{"compound": "magnesium oxide", "space_group": "Fm-3m", "system": "substitutional Ti impurity at the Mg site neighboring a substitutional B impurity at the Mg site, charge +1, spin 1, about C1 symmetry, nucleus: Mg with 5 O at 2.01 to 2.10 Å, 3.05 Å from the atom with the most spin", "method": "DD-PBE0 on HSE06 geometries", "e²qQ/h for ²⁵Mg [MHz]": 8.09, "atomic spin population (Voronoi partitioning) [electrons]": 0.022}